## CO₄Si (space group Imm2)
TPSS results
ΔEf: -1.75 eV/atom

## C₂PbSi₂Sn (space group P3m1)
PET-OMAD-S (machine-learned potential) results
ΔEf: 0.45 eV/atom

## ZrPt2SnS8 (space group P2)
rev-vdW-DF2 results
calculated VBM–CBM gap: 1.21 eV

## MgCdZn4S6 (space group R3m), -1% biaxial strain in the (11-20) plane
MACE-MPA-0 (machine-learned potential) results
E_strain: 1.472 meV per atom
average in-plane stress (σxx + σyy)/2 (tensile > 0): -1.083 GPa

## AsClTe, 2D sheet
rSCAN results
CBM depth below vacuum: 3.98 eV

## AgAuCuSn (space group P3m1), -3% biaxial strain in the (0001) plane, other dimensions held
DFT-LDA results
calculated VBM–CBM gap: 0.00 eV

## RbTe2Se6 (space group R-3m), at 3 GPa
r²SCAN results
a-axis lattice constant: 9.172 angstrom
lattice constant c: 23.60 angstrom
density: 4.720 g/cm^3
mean distance to the closest neighbouring atom: 2.681 angstrom
minimum distance from Te to its nearest neighbors: 2.655 angstrom
largest Te–ligand distance in the first coordination shell: 2.914 angstrom

## AlGa₃NP₃ (space group R3m)
GGA-PBEsol results
remark: without LO-TO splitting
highest phonon wavenumber at q = 0 (without LO–TO splitting): 561 cm-1